Ca₆PtSb₂ (P6̄2m) by r2SCAN+rVV10 => field gradient Vzz (Sb) -0.44 ×10²¹ V/m², field gradient's asymmetry (Sb) 0.00, quadrupole coupling size (Sb) 5.83 MHz, highest NQR line (Sb) 1.75 MHz
Li4BaN2 (I41/amd) by r²SCAN => field gradient Vzz (Ba) -20.6 ×10²¹ V/m², field gradient's asymmetry (Ba) 0.00, quadrupole coupling size (Ba) 118 MHz, highest NQR line (Ba) 58.8 MHz, field gradient Vzz (N) -1.08 ×10²¹ V/m², field gradient's asymmetry (N) 0.98
GaPtSr (P6₃/mmc) by r²SCAN => field gradient Vzz (Sr) -5.17 ×10²¹ V/m², field gradient's asymmetry (Sr) 0.00, quadrupole coupling size (Sr) 38.1 MHz, highest NQR line (Sr) 6.35 MHz, field gradient Vzz (Ga) 12.9 ×10²¹ V/m², field gradient's asymmetry (Ga) 0.00
Sc3Hf4NbN8 (R-3m) by r²SCAN => field gradient Vzz (Sc) -0.33 ×10²¹ V/m², field gradient's asymmetry (Sc) 0.26, quadrupole coupling size (Sc) 1.74 MHz, highest NQR line (Sc) 0.371 MHz, field gradient Vzz (Nb) 0.68 ×10²¹ V/m², field gradient's asymmetry (Nb) 0.00